Simulation summary

Q: What does rev-vdW-DF2 give for P2* dissociation into 2 P* on the Si-terminated PtSi(011) surface (lattice parameters b < a < c)?
A: The P-P distance in the transition state (breaking bond) is 2.92 Å, the magnitude of the transition state's imaginary frequency (rigid slab) is 88 cm-1, the net Bader charge on the adsorbate in the transition state is -0.62 e and the zero-point correction to the forward barrier is -0.03 eV.

Task: estimate the rev-vdW-DF2 result for P2* dissociation to 2 P* on Ru(10-15) (remark: the saddle has no imaginary mode on a rigid slab).
Answer: P-P distance in the transition state (breaking bond) 2.38 Å, net Bader charge on the adsorbate in the transition state -0.30 e and zero-point correction to the forward barrier -0.01 eV

Q: What does rev-vdW-DF2 give for the surface reaction P2_ads → 2 P_ads at the Al/Rh-terminated (110) surface of RhAl?
A: The P-P distance in the transition state (breaking bond) is 3.96 Å, the magnitude of the transition state's imaginary frequency (rigid slab) is 113 cm-1, the net Bader charge on the adsorbate in the transition state is -1.60 e and the zero-point correction to the forward barrier is -0.01 eV.

Q: What does rev-vdW-DF2 give for P2* -> 2 P* on Si-terminated NbSi2(10-12)?
A: The P-P distance in the transition state (breaking bond) is 2.85 Å, the magnitude of the transition state's imaginary frequency (rigid slab) is 99 cm-1, the net Bader charge on the adsorbate in the transition state is -1.69 e and the zero-point correction to the forward barrier is -0.02 eV.

Task: estimate the rev-vdW-DF2 result for the surface reaction P2_ads → 2 P_ads at the Ni/Si-terminated (111) surface of NiSi.
Answer: P-P distance in the transition state (breaking bond) 3.05 Å, magnitude of the transition state's imaginary frequency (rigid slab) 74 cm-1, net Bader charge on the adsorbate in the transition state -1.42 e and zero-point correction to the forward barrier -0.01 eV

Task: estimate the rev-vdW-DF2 result for the splitting of molecularly adsorbed P2 into 2 P adatoms on the Si-terminated (112) facet of tetragonal-phase MoSi2 (remark: the surface itself rearranges).
Answer: P-P distance in the transition state (breaking bond) 2.78 Å, magnitude of the transition state's imaginary frequency (rigid slab) 129 cm-1, net Bader charge on the adsorbate in the transition state -1.60 e and zero-point correction to the forward barrier -0.02 eV